Computed values

formula, case, functional, e²qQ/h of ⁷³Ge [MHz], N↑ − N↓ in the atom's Voronoi cell [electrons]
rutile germanium dioxide, "substitutional vanadium on the germanium site, charge -1, spin 1, about D2h symmetry, nucleus: Ge with 6 O at 1.85 to 1.93 Å, 3.42 Å from the atom with the most spin, mean of 4 alike", r2SCAN on HSE06 geometries, 10.4, 0.003